Simulation summary

TM predicts that tetragonal NbMoPd [P4/nmm, #129] (-2% biaxial strain in the (001) plane) has an average DOS within approximately ±0.2 eV of the Fermi level of 0.652 states/eV per atom, a strain energy of 13.40 meV atom⁻¹ and a mean in-plane stress (negative in compression) of -6.400 GPa.
r2SCAN+SOC predicts that monoclinic HfZr$_2$N [C2, #5] (+1% uniaxial strain along [100]) has a V/N of 18.1 A^3/atom.
GGA-PBEsol predicts that hexagonal NbGe [P6$_3$/mmc, #194] has an average DOS within approximately ±0.2 eV of the Fermi level of 0.905 states/eV per atom, an average electron speed at the Fermi level of 4.476 10⁵ m/s, a direction-averaged Drude plasma frequency of 5.796 eV, a ħω_p,ab of 5.305 eV, an intraband plasma energy for polarisation parallel to the c axis of 6.670 eV and a ⟨ρλ⟩ (orientational average) of 7.667 10⁻¹⁶ Ω m².
MS2 gives tetragonal RbMg$_4$Sb$_3$ [P4/mmm, #123] (at 2 GPa) a V/N of 28.9 A^3/atom.